Computed values

trigonal ordered Si0.5Ge0.375Sn0.125 (P3m1), Al replacing Si (AlSi) (next to 4 Si), 6.25% Al | r²SCAN | electronic density of states near the Fermi level (within about 0.4 eV): 0.084 states/eV per atom
orthorhombic ordered W0.5Mo0.5C (Pmm2), N replacing C (NC) (next to 2 Mo and 4 W), 1 in 16 | BLYP | electronic density of states near the Fermi level (within about 0.4 eV): 0.162 states/eV per atom
1T-PtSe2 (P-3m1) | rev-vdW-DF2 | electronic density of states near the Fermi level (within about 0.4 eV): 0.246 states/eV per atom
hexagonal Co3 Ru1 (P6_3/mmc), Ir replacing Ru (IrRu), 1 in 6 | r²SCAN | electronic density of states near the Fermi level (within about 0.4 eV): 1.063 states/eV per atom | spin polarization near E_F: -15.51 % | net spin magnetisation per cell: 33.99 μ_B | largest atomic spin magnetic moment: 1.765 μ_B